First-principles data

CuMoO3F2 (P2_1/m, No. 11) by r2SCAN shifted to the HSE06 gap → threshold energy for direct absorption of 1 per micrometer 4.33 eV, calculated absorption onset relative to the band gap 0.21 eV, threshold energy for direct absorption of 10 per micrometer 4.65 eV, direct optical absorption coefficient α at λ = 589 nm 0.00 per μm, η_max of an ideal 0.5 μm thick solar cell (direct transitions only) 0.0 %
Sr2RhNbO6 (Fm-3m, No. 225) by r2SCAN meta-GGA → n(Rh 4d) per atom summed over filled states 7.2, centre of gravity of the occupied Rh 4d states with respect to the top of the valence band -2.83 eV, n(Nb 4d) per atom summed over filled states 2.7, centre of gravity of the occupied Nb 4d states with respect to the top of the valence band -5.29 eV, n(O 2p) per atom summed over filled states 5.0, centre of gravity of the occupied O 2p states with respect to the top of the valence band -3.94 eV